When ZrRh (space group Cmcm) is calculated with HSE06, the density of states within about 0.2 eV of the Fermi level is 0.521 states/eV per atom and the mean Fermi velocity is 4.765 10⁵ m/s.
When In4AlGaP2As4 (space group Cm, no. 8) ((001)-plane biaxial strain: +0.75%) is calculated with HSE06, the lowest optical phonon at the zone centre (negative if imaginary) is 49.06 cm⁻¹.
When Sc3TiCu4 (space group P4/mmm, no. 123) is calculated with r²SCAN, the density of states within about 0.2 eV of the Fermi level is 0.706 states/eV per atom, the spin polarisation near the Fermi level is 10.60 % and the largest spin moment on one atom is 0.727 μB.
We ran PET-OMat-S (machine-learned potential) on Cs2ZnO2 (space group I4/mmm, no. 139) and found that its bulk modulus is 20 GPa.
We ran PBEsol on Be3ZnSe4 (space group P-43m) (at 12 GPa) and found that its volume is 16 Å³ per atom.
When TlInSe (space group P21/m) is calculated with SOGGA, the volume is 29 Å³ per atom.
We ran PBEsol on La2Mn2O3Te2 (space group I4/mmm, no. 139) ((100)-plane biaxial strain: -2.4%) (remark: without LO-TO splitting) and found that its top optical phonon is 435 cm⁻¹.
When Co4PtAl5 (space group P4/mmm, no. 123) is calculated with HSE06, the lowest optical phonon at the zone centre (negative if imaginary) is 58.36 cm⁻¹.